We ran DFT-r2SCAN on a (010)-oriented Hf2NiSi2 surface in C2/m, No. 12 (7.7 Å thick) and found that its avg. NN distance rNN is 2.439 angstrom, its distance between the top and bottom atomic planes of the slab is 6.127 angstrom and its separation of the closest pair of atoms is 2.202 angstrom.

We ran DFT-PBEsol on a titanium dopant on a chromium site (Ti_Cr) in MgCr2Te4 in I41/amd, No. 141 (1 out of 8) (remark: doubtful: the moment doesn't fit the electron count, so bands are partly filled on this k-mesh) and found that its net μ_spin per cell is 21.89 Bohr magnetons and its maximum local spin moment is 3.147 Bohr magnetons.